First-principles data

GFN1-xTB (tight binding) gives CuAu-ordered Ga2PAs (P-4m2) (remark: without LO-TO splitting) a highest Γ-point phonon frequency of 296 cm⁻¹.
DFT (PBE) predicts that Al2PAs (R3m) (remark: without LO-TO splitting) has a highest Γ-point phonon frequency of 411 cm⁻¹.
MACE-MPA-0 (machine-learned potential) gives D022 NbAl3 (I4/mmm) (+0.75% biaxial strain in the (001) plane) (remark: without LO-TO splitting) a highest Γ-point phonon frequency of 348 cm⁻¹.
DFT (PBE) predicts that trigonal CdMnSe2 (#156) (remark: not the ground state; without LO-TO splitting) has a highest Γ-point phonon frequency of 200 cm⁻¹.
DFT (PBE) gives GeTiO4 (Cmmm) (remark: without LO-TO splitting) a highest Γ-point phonon frequency of 772 cm⁻¹.
DFT (PBEsol) predicts that trigonal ordered In0.25Ga0.5Sc0.25N (#156) (+1% uniaxial strain along [0001]) (remark: without LO-TO splitting) has a highest Γ-point phonon frequency of 673 cm⁻¹.
DFT (PBEsol) gives rhombohedral ordered Sc0.5In0.5N (#166) (remark: without LO-TO splitting) a highest Γ-point phonon frequency of 580 cm⁻¹.
DFT (PBEsol) predicts that trigonal Mg3Sb2 (-2% biaxial strain in the (10-10) plane) (remark: without LO-TO splitting) has a highest Γ-point phonon frequency of 250 cm⁻¹.